Computed values

PBEsol predicts that a sheet of WMoS4 (-0.75% biaxial strain in its plane) has an energy relative to the unstrained cell of 1.997 meV/atom and a mean in-plane stress, positive in tension of -1.385 N/m.
SevenNet-0 (machine-learned potential) predicts that FeNi2 (No. 139) ((001) in-plane biaxial strain of +1.6%) has an energy relative to the unstrained cell of 1.783 meV/atom and a mean in-plane stress, positive in tension of 1.541 GPa.
PET-MAD-S 1.6 (machine-learned potential) gives iron arsenic sulfide (No. 14) ((100) in-plane biaxial strain of -1%) an energy relative to the unstrained cell of 3.328 meV/atom and a mean in-plane stress, positive in tension of -3.884 GPa.
EAM (force field) predicts that NiFe (No. 166) ((0001) in-plane biaxial strain of +0.5%) has an energy relative to the unstrained cell of 0.630 meV/atom and a mean in-plane stress, positive in tension of 1.871 GPa.
PBEsol gives Mg2OsH6 (No. 225) ((111) in-plane biaxial strain of -1%) an energy relative to the unstrained cell of 1.060 meV/atom and a mean in-plane stress, positive in tension of -1.907 GPa.
PBEsol predicts that spinel magnesium orthogermanate ((110) in-plane biaxial strain of +2%) has an energy relative to the unstrained cell of 8.069 meV/atom and a mean in-plane stress, positive in tension of 6.659 GPa.
GFN1-xTB (tight binding) predicts that a sheet of ZrSSe (+1% biaxial strain in its plane) has an energy relative to the unstrained cell of 1.692 meV/atom and a mean in-plane stress, positive in tension of 0.626 N/m.
SevenNet-0+D3(BJ) (machine-learned potential) gives KBiSn2O6 (No. 38) (+2% axial strain in the [010] direction) an energy relative to the unstrained cell of 3.056 meV/atom and a uniaxial stress, positive in tension of 3.540 GPa.
CHGNet 0.3.0+D3(BJ) (machine-learned potential) gives nickel bromide (No. 166) ((0001) biaxial strain, ε∥ = +2.4%, ε⊥ = 0) an energy relative to the unstrained cell of 4.803 meV/atom and a mean in-plane stress, positive in tension of 1.353 GPa.
PBEsol predicts that Ga2AlBP4 (No. 6) ((001) in-plane biaxial strain of -1.5%) has an energy relative to the unstrained cell of 5.597 meV/atom and a mean in-plane stress, positive in tension of -3.384 GPa.
LDA gives silica (No. 182) ((10-10) biaxial strain, ε∥ = +2.4%, ε⊥ = 0) an energy relative to the unstrained cell of 9.364 meV/atom and a mean in-plane stress, positive in tension of 4.109 GPa.
revPBE gives alpha-cesium chloride ((001) in-plane biaxial strain of +1.5%) an energy relative to the unstrained cell of 2.002 meV/atom and a mean in-plane stress, positive in tension of 0.548 GPa.
PET-OMat-S (machine-learned potential) predicts that Ba3SnTi2O9 (No. 123) (-0.8% axial strain in the [001] direction) has an energy relative to the unstrained cell of 0.610 meV/atom and a uniaxial stress, positive in tension of -1.790 GPa.
WC gives monoclinic dicopper tin trisulfide ((001) in-plane biaxial strain of +1.2%) an energy relative to the unstrained cell of 2.410 meV/atom and a mean in-plane stress, positive in tension of 1.604 GPa.
PET-MAD-S 1.6 (machine-learned potential) gives In2S2Se (No. 9) ((001) in-plane biaxial strain of -3%) an energy relative to the unstrained cell of 19.20 meV/atom and a mean in-plane stress, positive in tension of -4.490 GPa.
PET-OMat-S (machine-learned potential) gives MnCoPtPd (No. 25) (-1% axial strain in the [100] direction) an energy relative to the unstrained cell of 0.881 meV/atom and a uniaxial stress, positive in tension of -2.017 GPa.
LDA gives Al8P4Sb3As (No. 160) ((0001) in-plane biaxial strain of -1.5%) (remark: doubtful: it includes the strain energy of another functional's geometry) an energy relative to the unstrained cell of -0.329 meV/atom.
GFN1-xTB (tight binding) gives GeSi7 (No. 215) ((001) in-plane biaxial strain of -2.25%) an energy relative to the unstrained cell of 9.559 meV/atom and a mean in-plane stress, positive in tension of -3.131 GPa.
rev-vdW-DF2 gives WCr3O12 (No. 6) ((001) biaxial strain, ε∥ = +3.6%, ε⊥ = 0) an energy relative to the unstrained cell of 9.996 meV/atom and a mean in-plane stress, positive in tension of 3.760 GPa.
SevenNet-0 (machine-learned potential) gives HfW3Mo2N6 (No. 12) ((001) in-plane biaxial strain of -3.6%) an energy relative to the unstrained cell of 76.11 meV/atom and a mean in-plane stress, positive in tension of -35.17 GPa.
PBE gives HfSnO4 (No. 65) (+3% axial strain in the [100] direction) an energy relative to the unstrained cell of 10.29 meV/atom and a uniaxial stress, positive in tension of 8.737 GPa.
MACE-MPA-0 (machine-learned potential) gives Mg2Pt3O8 (No. 166) ((10-10) biaxial strain, ε∥ = +3%, ε⊥ = 0) an energy relative to the unstrained cell of 17.15 meV/atom and a mean in-plane stress, positive in tension of 7.162 GPa.
SevenNet-0 (machine-learned potential) predicts that In5Bi3 (No. 140) ([110] axis strained by +1.5%, remaining dimensions unchanged) has an energy relative to the unstrained cell of 0.775 meV/atom and a uniaxial stress, positive in tension of 0.547 GPa.
PBEsol predicts that thortveitite-type indium disilicate ((001) in-plane biaxial strain of +2%) has an energy relative to the unstrained cell of 5.765 meV/atom and a mean in-plane stress, positive in tension of 3.932 GPa.